Simulation summary

We ran r²SCAN on HSE06 geometries on Cl on As's site in zinc-blende GaAs [F-43m] (charge +1, spin 1/2, about C3v symmetry, nucleus: As with 4 Ga at 2.45 Å, 6.16 Å from the atom with the most spin, mean of 3 alike) (remark: this charge is never the stable one) and found that its quadrupole coupling eQVzz/h of ⁷⁵As is 3.19 MHz and its net spin on the atom (in its Voronoi cell) is 0.022 electrons.